With r2SCAN on HSE06 geometries, we obtain for F on O's site next to Nb on Hf's site in monoclinic HfO2 (P21/c) (charge -1, spin 1/2, on the O site with 3 Hf at a mean 2.08 Å, about C1 symmetry, nucleus: Hf with 7 O at 2.08 to 2.25 Å, 3.21 Å from the atom with the most spin) (remark: hardly checked against measurements for such a metal; this charge is never the stable one; the isotropic part lacks core polarization) an isotropic hyperfine coupling constant of ¹⁷⁷Hf of 7.65 MHz and a ¹⁷⁷Hf dipolar HFC A_dip (A∥ = A_iso + 2A_dip) of -1.76 MHz.